Computed values

Li3BrI2 (010) in Imm2 (13.1 Å thin film) was studied in r2SCAN+rVV10, where its calculated minimum vertical band gap equals 4.936 eV.
Within HSE, the (010) surface of MgLa2PtO6 in P21/c (8.5 Å film) is found to have a calculated minimum vertical band gap of 1.943 eV.